Calculated properties

BaPb2SrO4 [Cmmm] by LDA (remark: doubtful: the gap is so narrow that the bands may be inverted) → electron band mass 0.09 m₀
TiTaC2 [I41/amd], Si substituting for C, 1 in 16 by HSE → near-Fermi-level density of states (DOS, window half-width ≈ 0.4 eV) 0.232 states/eV per atom
trigonal ordered W$_{0.5}$Mo$_{0.5}$SiC$_2$ (11$\bar{2}$0) surface [No. 156], 4.6 Å slab by r²SCAN → calculated energy band gap 0.29 eV
monoclinic V$_{11}$Ir [No. 12], neutral vanadium vacancy ($\mathrm{Vac_{V}}$) (site 2 of 5), simulation box of 24 atoms by r²SCAN → near-Fermi-level density of states (DOS, window half-width ≈ 0.4 eV) 1.245 states/eV per atom
tetragonal ordered Hf$_{0.75}$Zr$_{0.25}$C [No. 123] by r2SCAN-L → near-Fermi-level density of states (DOS, window half-width ≈ 0.2 eV) 0.130 states/eV per atom
monoclinic Pb$_3$Sn$_3$Se$_2$Te$_4$ [No. 8], neutral Pb vacancy ($\mathrm{V_{Pb}}$) (site 1 of 3), 36-atom supercell, referenced to the pure elements by r2SCAN+rVV10 (remark: doubtful) → E$_f$ 1.19 eV
CrIr3 [Pm-3m] by PBEsol+DMFT → largest persistent d-electron local moment in the paramagnet 1.014 μ_B, instantaneous d-shell moment (maximum over sites) 2.256 μ_B
tetragonal Ca$_6$TaO$_8$ [No. 139], N substitutional on O ($\mathrm{N_{O}}$) (6-fold site), substitution level 1/16 by HSE → near-Fermi-level density of states (DOS, window half-width ≈ 0.4 eV) 0.240 states/eV per atom